- adsorbate-free α-Al$_{2}$O$_{3}$(0001), ordered monolayer of the amine C18H39N (R-NH2 → RNH2*, R = octadecyl), 5.11 molecules per nm², 1 per cell: r²SCAN+rVV10 on rev-vdW-DF2 geometries (remark: not checked against measurements) average reaction energy per adsorbate (uncoated surface and gas as reference, negative = favourable) -2.90 eV
- clean Cu(111) single-crystal surface, ordered monolayer of the amine C6H7N (R-NH2 → RNH2*, R = phenyl), 4.55 molecules per nm², 2 per cell: optB88-vdW on rev-vdW-DF2 geometries (remark: not checked against measurements; not every molecule is bonded to the surface) average reaction energy per adsorbate (uncoated surface and gas as reference, negative = favourable) -1.00 eV
- clean Ru(0001) single-crystal surface, ordered monolayer of the carboxylic acid C9H18O2 (R-COOH → RCOO* + ½ H2, R = octyl), 3.97 molecules per nm², 1 per cell: r²SCAN+rVV10 on rev-vdW-DF2 geometries (remark: not checked against measurements) average reaction energy per adsorbate (uncoated surface and gas as reference, negative = favourable) -2.07 eV, work function of the unfunctionalized surface 5.17 eV
- bare TiN(100), ordered monolayer of the thiol C12H10S (R-SH → RS* + ½ H2, R = biphenyl-4-yl), 3.74 molecules per nm², 1 per cell: r²SCAN+rVV10 on rev-vdW-DF2 geometries (remark: not checked against measurements) average reaction energy per adsorbate (uncoated surface and gas as reference, negative = favourable) -2.07 eV, work function of the unfunctionalized surface 2.79 eV